Computed values

formula  system  method  remark  Bader charge of In (ground state) [e]  Bader charge of In (with the core hole, counting its charge) [e]
hydroxylated (111) surface of bixbyite-type In₂O₃ with a bridging OH coverage of 3.4 nm⁻²  surface In atom (bonded to 5 O, and to N of the adsorbate; 1.6 Å below the adsorbate-free surface's top heavy atom) beside the adsorbed product of the step O-H* + ZrCp(NMe2)3 → O-Zr(C5H5)(NMe2)2* + HNMe2, coverage 0.56 per nm²  r2SCAN on r2SCAN+rVV10 geometries  the product may have lower forms  1.88  2.28